Relaxed structures from a DFT study of the reaction Si3H8(g) → Si3H7* + H* (dissociative adsorption) at the two atoms of one dimer (bare Ge and bare Ge) on clean Ge(001)-2×1

They can include metastable forms and reference structures, such as a clean host or a free molecule. Learned potentials proposed many of the starting structures, and made any amorphous part.

A slab (Ge112H40Si3), relaxed in r2SCAN+rVV10 with the first 64 atoms held:
155
Lattice="16.001 0 0 0 16.001 0 0 0 27.5" pbc="T T F"
H 2 0.829 6
H 6 0.829 6
H 10.001 0.829 6
H 14.001 0.829 6
H 2 3.171 6
H 6 3.171 6
H 10.001 3.171 6
H 14.001 3.171 6
H 2 4.829 6
H 6 4.829 6
H 10.001 4.829 6
H 14.001 4.829 6
H 2 7.171 6
H 6 7.171 6
H 10.001 7.171 6
H 14.001 7.171 6
H 2 8.83 6
H 6 8.83 6
H 10.001 8.83 6
H 14.001 8.83 6
H 2 11.172 6
H 6 11.172 6
H 10.001 11.172 6
H 14.001 11.172 6
H 2 12.83 6
H 6 12.83 6
H 10.001 12.83 6
H 14.001 12.83 6
H 2 15.172 6
H 6 15.172 6
H 10.001 15.172 6
H 14.001 15.172 6
Ge 2 2 7
Ge 6 2 7
Ge 10.001 2 7
Ge 14.001 2 7
Ge 2 6 7
Ge 6 6 7
Ge 10.001 6 7
Ge 14.001 6 7
Ge 2 10.001 7
Ge 6 10.001 7
Ge 10.001 10.001 7
Ge 14.001 10.001 7
Ge 2 14.001 7
Ge 6 14.001 7
Ge 10.001 14.001 7
Ge 14.001 14.001 7
Ge 0 2 8.414
Ge 4 2 8.414
Ge 8.001 2 8.414
Ge 12.001 2 8.414
Ge 0 6 8.414
Ge 4 6 8.414
Ge 8.001 6 8.414
Ge 12.001 6 8.414
Ge 0 10.001 8.414
Ge 4 10.001 8.414
Ge 8.001 10.001 8.414
Ge 12.001 10.001 8.414
Ge 0 14.001 8.414
Ge 4 14.001 8.414
Ge 8.001 14.001 8.414
Ge 12.001 14.001 8.414
Ge 4.069 0 9.825
Ge 7.985 0.003 9.822
Ge 12.053 0 9.825
Ge 15.986 0 9.826
Ge 4.011 4 9.83
Ge 7.937 4.001 9.824
Ge 12.009 4 9.824
Ge 15.934 4 9.825
Ge 4.069 8 9.824
Ge 7.984 7.998 9.822
Ge 12.053 8 9.825
Ge 15.985 8.001 9.825
Ge 4.031 12 9.818
Ge 7.943 12.001 9.822
Ge 12.012 12 9.822
Ge 15.939 12.001 9.822
Ge 2.036 0.001 11.142
Ge 10.02 0.002 11.149
Ge 9.966 4 11.148
Ge 2.035 7.999 11.14
Ge 10.019 8.001 11.149
Ge 1.985 12 11.121
Ge 9.97 12 11.144
Ge 1.962 4 11.151
Ge 14.024 0.001 11.323
Ge 5.971 4.001 11.333
Ge 13.966 4 11.328
Ge 6.035 8.004 11.336
Ge 14.024 7.999 11.324
Ge 5.981 12.001 11.334
Ge 13.972 12 11.324
Ge 6.036 15.998 11.336
Ge 2.001 1.995 12.543
Ge 9.999 2.003 12.54
Ge 2 6.005 12.541
Ge 9.997 5.999 12.537
Ge 2.021 10.012 12.513
Ge 10.004 9.997 12.525
Ge 2.022 13.988 12.513
Ge 10.004 14.004 12.521
Ge 6.01 2 12.794
Ge 13.994 1.999 12.787
Ge 6.009 6.001 12.796
Ge 13.993 6.001 12.788
Ge 6.029 10.005 12.802
Ge 13.986 9.996 12.779
Ge 6.031 13.997 12.803
Ge 13.987 14.005 12.78
Ge 3.921 1.873 14.133
Ge 11.914 1.87 14.133
Ge 0.076 2.129 14.13
Ge 8.092 2.128 14.141
Ge 0.076 5.868 14.13
Ge 8.093 5.871 14.14
Ge 3.918 6.13 14.131
Ge 11.911 6.133 14.131
Ge 3.925 9.865 14.123
Ge 11.884 9.884 14.089
Ge 0.099 10.106 14.071
Ge 8.118 10.152 14.149
Ge 8.12 13.849 14.147
Ge 0.1 13.894 14.071
Ge 3.926 14.138 14.124
Ge 11.883 14.117 14.085
Ge 0.991 0.007 14.914
Ge 3.013 4.001 14.916
Ge 11.015 4.001 14.923
Ge 0.988 7.991 14.913
Ge 9.002 8.005 14.906
Ge 3.06 12.002 14.934
Ge 9.003 15.995 14.904
Ge 11.114 12.002 15.107
H 13.953 12.001 15.226
Ge 0.629 11.999 15.64
Ge 3.382 0.001 15.75
Ge 0.621 3.998 15.738
Ge 3.38 8.002 15.746
Ge 11.386 8.02 15.719
Ge 11.386 15.98 15.715
Ge 8.624 4 15.753
Ge 8.617 12.001 15.828
H 12.108 12.005 16.656
Si 13.734 12.01 16.691
H 14.641 8.972 16.827
H 14.57 15.072 16.79
Si 14.259 10.019 17.812
Si 14.247 14.017 17.788
H 13.097 9.552 18.608
H 13.097 14.457 18.616
H 15.405 10.295 18.714
H 15.426 13.776 18.658

A slab (Ge112H40Si3), relaxed in r2SCAN+rVV10 with the first 64 atoms held:
155
Lattice="16.001 0 0 0 16.001 0 0 0 27.5" pbc="T T F"
H 2 0.829 6
H 6 0.829 6
H 10.001 0.829 6
H 14.001 0.829 6
H 2 3.171 6
H 6 3.171 6
H 10.001 3.171 6
H 14.001 3.171 6
H 2 4.829 6
H 6 4.829 6
H 10.001 4.829 6
H 14.001 4.829 6
H 2 7.171 6
H 6 7.171 6
H 10.001 7.171 6
H 14.001 7.171 6
H 2 8.83 6
H 6 8.83 6
H 10.001 8.83 6
H 14.001 8.83 6
H 2 11.172 6
H 6 11.172 6
H 10.001 11.172 6
H 14.001 11.172 6
H 2 12.83 6
H 6 12.83 6
H 10.001 12.83 6
H 14.001 12.83 6
H 2 15.172 6
H 6 15.172 6
H 10.001 15.172 6
H 14.001 15.172 6
Ge 2 2 7
Ge 6 2 7
Ge 10.001 2 7
Ge 14.001 2 7
Ge 2 6 7
Ge 6 6 7
Ge 10.001 6 7
Ge 14.001 6 7
Ge 2 10.001 7
Ge 6 10.001 7
Ge 10.001 10.001 7
Ge 14.001 10.001 7
Ge 2 14.001 7
Ge 6 14.001 7
Ge 10.001 14.001 7
Ge 14.001 14.001 7
Ge 0 2 8.414
Ge 4 2 8.414
Ge 8.001 2 8.414
Ge 12.001 2 8.414
Ge 0 6 8.414
Ge 4 6 8.414
Ge 8.001 6 8.414
Ge 12.001 6 8.414
Ge 0 10.001 8.414
Ge 4 10.001 8.414
Ge 8.001 10.001 8.414
Ge 12.001 10.001 8.414
Ge 0 14.001 8.414
Ge 4 14.001 8.414
Ge 8.001 14.001 8.414
Ge 12.001 14.001 8.414
Ge 4.059 -0.001 9.827
Ge 7.988 -0.001 9.828
Ge 12.064 -0.001 9.827
Ge 15.987 0.003 9.823
Ge 4.011 3.999 9.825
Ge 7.939 4.001 9.826
Ge 12.013 4 9.828
Ge 15.937 4.001 9.825
Ge 4.055 8 9.825
Ge 7.986 8.001 9.824
Ge 12.062 7.999 9.824
Ge 15.979 7.996 9.818
Ge 4.014 12.001 9.821
Ge 7.944 12.002 9.823
Ge 12.027 12.004 9.819
Ge 15.94 12.001 9.821
Ge 2.025 0 11.149
Ge 1.967 3.997 11.148
Ge 2.015 7.991 11.137
Ge 10.032 8.002 11.144
Ge 1.969 12 11.139
Ge 9.986 12.01 11.132
Ge 10.033 0.001 11.152
Ge 9.969 4.005 11.153
Ge 14.035 0.001 11.331
Ge 5.969 3.997 11.329
Ge 13.97 4.004 11.335
Ge 6.026 7.998 11.324
Ge 14.03 8 11.33
Ge 5.974 12.002 11.321
Ge 13.977 12 11.333
Ge 6.029 15.998 11.332
Ge 2 2 12.541
Ge 10.001 2.001 12.541
Ge 1.995 5.997 12.535
Ge 9.992 6.007 12.544
Ge 1.988 9.989 12.507
Ge 10.015 10.017 12.51
Ge 2.005 14 12.525
Ge 10.009 13.996 12.538
Ge 5.998 1.998 12.792
Ge 14.003 2.002 12.794
Ge 5.994 5.999 12.788
Ge 13.995 6.005 12.799
Ge 5.995 10.002 12.775
Ge 14.011 9.998 12.793
Ge 5.998 13.995 12.792
Ge 14.023 14.002 12.793
Ge 3.916 1.866 14.136
Ge 11.915 1.88 14.134
Ge 0.088 2.129 14.138
Ge 8.083 2.127 14.133
Ge 0.088 5.874 14.136
Ge 8.081 5.862 14.121
Ge 3.911 6.126 14.125
Ge 11.904 6.143 14.14
Ge 3.876 9.871 14.062
Ge 11.915 9.859 14.123
Ge 0.102 10.142 14.133
Ge 8.115 10.127 14.061
Ge 0.109 13.86 14.136
Ge 8.091 13.875 14.125
Ge 3.892 14.119 14.099
Ge 11.932 14.144 14.128
Ge 8.99 0.002 14.922
Ge 3.015 3.997 14.922
Ge 11.006 4.009 14.913
Ge 0.999 8.006 14.909
Ge 11.065 12.004 14.91
Ge 0.999 15.999 14.908
Ge 8.931 8.001 14.979
Ge 3.061 11.989 15.033
H 5.96 11.621 15.443
Ge 11.381 0.006 15.744
Ge 0.625 4.002 15.746
Ge 8.619 4.003 15.739
Ge 3.394 8.021 15.711
Ge 8.668 11.98 15.685
Ge 3.384 15.981 15.73
Ge 11.371 8.009 15.774
Ge 0.598 11.999 15.796
H 7.739 8.194 16.677
H 3.981 11.914 16.742
Si 5.549 11.928 16.825
H 5.86 13.326 17.206
Si 7.888 8.885 18.026
H 9.179 9.607 18.021
Si 6.072 10.31 18.448
H 4.863 9.49 18.714
H 7.921 7.788 19.026
H 6.422 11.049 19.694

A slab (Ge112H40Si3), relaxed in r2SCAN+rVV10 with the first 64 atoms held:
155
Lattice="16.001 0 0 0 16.001 0 0 0 27.5" pbc="T T F"
H 2 0.829 6
H 6 0.829 6
H 10.001 0.829 6
H 14.001 0.829 6
H 2 3.171 6
H 6 3.171 6
H 10.001 3.171 6
H 14.001 3.171 6
H 2 4.829 6
H 6 4.829 6
H 10.001 4.829 6
H 14.001 4.829 6
H 2 7.171 6
H 6 7.171 6
H 10.001 7.171 6
H 14.001 7.171 6
H 2 8.83 6
H 6 8.83 6
H 10.001 8.83 6
H 14.001 8.83 6
H 2 11.172 6
H 6 11.172 6
H 10.001 11.172 6
H 14.001 11.172 6
H 2 12.83 6
H 6 12.83 6
H 10.001 12.83 6
H 14.001 12.83 6
H 2 15.172 6
H 6 15.172 6
H 10.001 15.172 6
H 14.001 15.172 6
Ge 2 2 7
Ge 6 2 7
Ge 10.001 2 7
Ge 14.001 2 7
Ge 2 6 7
Ge 6 6 7
Ge 10.001 6 7
Ge 14.001 6 7
Ge 2 10.001 7
Ge 6 10.001 7
Ge 10.001 10.001 7
Ge 14.001 10.001 7
Ge 2 14.001 7
Ge 6 14.001 7
Ge 10.001 14.001 7
Ge 14.001 14.001 7
Ge 0 2 8.414
Ge 4 2 8.414
Ge 8.001 2 8.414
Ge 12.001 2 8.414
Ge 0 6 8.414
Ge 4 6 8.414
Ge 8.001 6 8.414
Ge 12.001 6 8.414
Ge 0 10.001 8.414
Ge 4 10.001 8.414
Ge 8.001 10.001 8.414
Ge 12.001 10.001 8.414
Ge 0 14.001 8.414
Ge 4 14.001 8.414
Ge 8.001 14.001 8.414
Ge 12.001 14.001 8.414
Ge 4.058 0 9.826
Ge 7.985 0 9.827
Ge 12.066 0 9.825
Ge 15.986 0.004 9.82
Ge 4.011 4 9.825
Ge 7.934 4.001 9.826
Ge 12.012 4 9.826
Ge 15.939 4 9.822
Ge 4.058 8.001 9.826
Ge 7.986 8.002 9.826
Ge 12.066 8 9.824
Ge 15.986 7.997 9.819
Ge 4.014 12 9.823
Ge 7.939 12.001 9.824
Ge 12.021 12.001 9.822
Ge 15.942 12.001 9.82
Ge 2.022 0.002 11.144
Ge 10.034 0 11.144
Ge 1.968 3.999 11.147
Ge 9.965 4.002 11.148
Ge 2.022 7.996 11.144
Ge 10.034 8.004 11.144
Ge 1.969 11.999 11.141
Ge 9.976 12.003 11.137
Ge 6.027 0 11.331
Ge 5.968 4.002 11.333
Ge 13.972 3.996 11.327
Ge 6.028 8.003 11.332
Ge 14.035 7.998 11.327
Ge 5.973 12.001 11.33
Ge 13.977 12.002 11.327
Ge 14.036 15.999 11.329
Ge 2 2.001 12.538
Ge 10.003 1.999 12.539
Ge 1.998 5.998 12.537
Ge 10 6.006 12.537
Ge 2 9.993 12.519
Ge 10.015 10.009 12.531
Ge 2.001 14.004 12.518
Ge 10.012 13.997 12.53
Ge 5.997 2.001 12.792
Ge 14.008 1.998 12.79
Ge 5.997 6.005 12.796
Ge 14.005 5.995 12.784
Ge 5.997 10.002 12.795
Ge 14.022 10 12.783
Ge 5.994 14.001 12.791
Ge 14.026 14 12.791
Ge 3.913 1.868 14.135
Ge 11.921 1.87 14.129
Ge 0.091 2.124 14.135
Ge 8.084 2.135 14.131
Ge 0.083 5.862 14.129
Ge 8.086 5.879 14.134
Ge 3.91 6.134 14.136
Ge 11.92 6.125 14.121
Ge 3.883 9.874 14.089
Ge 11.938 9.857 14.12
Ge 0.101 10.142 14.129
Ge 8.102 10.125 14.114
Ge 0.109 13.854 14.136
Ge 8.095 13.89 14.113
Ge 3.882 14.126 14.09
Ge 11.934 14.135 14.119
Ge 8.993 0.013 14.918
Ge 3.012 4 14.922
Ge 11.018 3.999 14.913
Ge 0.976 7.998 14.892
Ge 8.997 8.002 14.928
Ge 11.077 11.995 14.91
Ge 1 15.993 14.907
Ge 3.06 11.999 15.041
H 5.949 12.18 15.465
Ge 0.619 3.997 15.746
Ge 8.629 4.005 15.74
Ge 3.352 8.02 15.72
Ge 11.397 7.992 15.742
Ge 8.68 12.012 15.69
Ge 3.385 15.982 15.729
Ge 11.385 15.998 15.741
Ge 0.594 11.993 15.799
H 6.245 8.87 16.643
H 3.954 11.896 16.745
Si 5.521 11.918 16.854
Si 6.214 9.868 17.747
H 5.777 13.101 17.714
H 9.387 9.711 17.772
H 5.194 9.442 18.742
Si 8.323 10.02 18.762
H 8.541 11.368 19.339
H 8.393 9.011 19.854
